Simulation summary

CuSiO3 (Pmma), Al substituting for Si, 8.33% Al | rVV10 (remark: not the ground state) | net spin moment of the cell 11 μB | largest spin moment on one atom 0.650 μB
hexagonal ordered Ba$_{0.5}$Ca$_{0.5}$S (11$\bar{2}$0) surface (P6$_{3}$/mmc), d$_{slab}$ = 8.3 Å | HSE06 hybrid DFT | surface energy 0.65 J/m²
cubic Co2 Cu1 Nb1 (Fm$\bar{3}$m), gold-for-copper substitution, sublattice concentration 1/8 | r2SCAN meta-GGA | lattice constant a 5.826 Å | mean distance from the doped site to its 8 nearest neighbours 2.600 Å | change in volume per atom 1.469 %
tetragonal Co1 Ge3 Pr1 (I4mm) | PBEsol+SOC | density of states within about 0.2 eV of the Fermi level 1.809 states/eV per atom | largest spin moment on one atom 1.861 μB | largest orbital moment on one atom, in size 1.785 μB
rhombohedral ordered In$_{0.6}$Al$_{0.4}$P$_{0.8}$Sb$_{0.2}$ (R3m) | HSE06 hybrid DFT | computed smallest direct gap 1.081 eV
monoclinic Al1 Au1 S2 (0 1 0) surface (P2/c), d$_{slab}$ = 10.6 Å | HSE03 | computed smallest direct gap 2.235 eV
tetragonal Ir2 Sn1 U2 (1 0 0) surface (P4/mbm), d$_{slab}$ = 3.8 Å | PET-OMat-S (machine-learned potential) | surface energy 1.53 J/m²
tetragonal Ba1 F1 Ga1 Sb1 (P4/nmm) | DFT (PBEsol) | density of states within about 0.4 eV of the Fermi level 0.185 states/eV per atom
hexagonal Fe5 Si3 (P6$_{3}$/mcm), nickel-for-silicon substitution, sublattice concentration 1/12 | HSE06 hybrid DFT | substitution energy 0.06 eV
monoclinic Ag1 Cd1 In1 Se3 (Cm) | HSE06 hybrid DFT | computed smallest direct gap 0.737 eV
Bi2SiO5 (Cmc21) | DFT (PBEsol) | volume 13.8 Å³ per atom
tetragonal Au1 Ba1 Ge1 Zn2 (I4mm), neutral barium-site vacancy, 25-atom supercell | HSE06 hybrid DFT | density of states within about 0.4 eV of the Fermi level 0.325 states/eV per atom
hexagonal Cu1 Y1 Zn1 (10$\bar{1}$0) surface (P$\bar{6}$2m), d$_{slab}$ = 6.1 Å | vdW-DF2 | density of states within about 0.2 eV of the Fermi level 1.022 states/eV per atom
monoclinic Se2 Te1 (C2/m), nanosheet, 4-layer | HSE06+D3 | electron affinity 3.90 eV
triclinic ordered Mg$_{0.5}$Zn$_{0.5}$Pb$_{3}$S$_{4}$ (P$\bar{1}$) | HSE06 hybrid DFT | computed band gap 1.18 eV
orthorhombic GeS (Pnma), antimony-for-germanium substitution, sublattice concentration 1/16 | HSE06 hybrid DFT (remark: doubtful: it includes the strain energy of another functional's geometry) | substitution energy 1.29 eV
trigonal Ba3 O9 Sc1 Zr2 (P$\bar{3}$m1), neutral barium-on-zirconium antisite defect, 30-atom cell, chemical potentials of the pure elements | HSE06 hybrid DFT (remark: doubtful: it includes the strain energy of another functional's geometry) | formation energy 6.37 eV
orthorhombic Cd1 Cs1 F5 K2 (Immm) | DFT (PBEsol) | computed band gap 4.32 eV
Ti2RhNiSb2 (R3m), neutral Ti vacancy (10-fold site), 24-atom cell, from the pure elements | WC (remark: doubtful: it includes the strain energy of another functional's geometry) | formation energy -0.15 eV
monoclinic ordered Y$_{2}$Si$_{1.5}$Ge$_{0.5}$O$_{7}$ (P2$_{1}$) | DFT (PBEsol) | static dielectric constant 10.6
rhombohedral Bi1 F6 Ni1 (R$\bar{3}$), zinc-for-nickel substitution, sublattice concentration 1/4 | HSEsol (remark: doubtful: the cells may differ in a second way, such as a distortion that only some of them made, so their differences needn't come from the stated change) | largest spin moment on one atom 0.898 μB
rhombohedral Co1 Ni3 Pt1 (R3m) | HSEsol | magnetic moment 0.95 μB per atom
Hf2ZrTiTe8 (C2/m), sheet, 1 layer | HSE03 | density of states within about 0.2 eV of the Fermi level 0.222 states/eV per atom
monoclinic Ca4 Co1 Ni1 O6 (C2/m) | DFT (PBEsol) (remark: doubtful) | spin polarisation near the Fermi level -64.55 %